Computed values

| formula | space group | system | theory | remark | result |
|---|---|---|---|---|---|
| Sc2FeAg | P4/mmm | - | HSE12s | - | calculated band gap 0.0 eV |
| LaInGeN2O2 | P3m1 | - | DFT (PBEsol) | doubtful: the cell is unstable against strain in DFT | elastic constant C11 120.3 GPa; elastic constant C12 102.0 GPa; elastic constant C13 83.67 GPa; elastic constant C33 213.5 GPa; elastic constant C44 -13.48 GPa |
| Fe₂Ni₃Pt | P4/mmm | - | r2SCAN meta-GGA | - | magnetic moment 1.3 μB/atom |
| GeSeU | I4/mmm | - | HSE06 hybrid DFT | - | calculated band gap 0.0 eV |
| SrCuO2 | Cmcm | - | PBEsol+DMFT | - | largest lasting moment of a d shell in the paramagnet 0.797 μB; largest instantaneous moment of a d shell 0.923 μB |
| Cu₂S₂SnTe | Imm2 | - | optB88-vdW | - | calculated band gap 0.0 eV |
| ordered Ga₀.₂₅Al₀.₇₅P₀.₅Sb₀.₅ | Amm2 | uniaxial [001] strain of -3% | HSE06 hybrid DFT | - | calculated band gap 1.1 eV |
| AgF₆Na₂Tl | R3 | (11-20) plane strained biaxially by -2% | r2SCAN meta-GGA | doubtful | hole mass (harmonic mean over directions) 8.831 m_e |
| Au₄RhSc₅ | P4/mmm | - | SevenNet-l3i5 (machine-learned potential) | - | formation energy -0.9 eV/atom |
| C₂N₄O₄S₃ | C2/c | (001) plane strained biaxially by -3% | rVV10 | - | electron effective mass 2.48 m_e |
| AsBIn₆P₂Sb₄ | Cm | - | SOGGA | - | volume 28 Å³/atom |
| NbPt2Co | P4/mmm | - | SevenNet-0 (machine-learned potential) | - | volume 15 Å³/atom |
| CoGa₅Lu | P4/mmm | - | DFT (PBEsol) | - | density of states within about 0.2 eV of the Fermi level 0.274 states/eV per atom |
| Fe2PdAl2B2 | Cmmm | -2.4% biaxial strain in the (001) plane, other dimensions held | r2SCAN meta-GGA | - | density of states within about 0.2 eV of the Fermi level 0.284 states/eV per atom; spin polarisation near the Fermi level 12.24 %; largest spin moment on one atom 1.490 μB |
| HfSTe₅Zr₂ | Cm | (001) plane strained biaxially by -0.5% | r2SCAN+D3(BJ) | - | longest distance from Te to its first shell of neighbours 2.928 Å; strain normal to the (001) plane 0.332 % |
| LuNi7O12 | Im-3 | - | HSE06 hybrid DFT | - | calculated band gap 0.0 eV |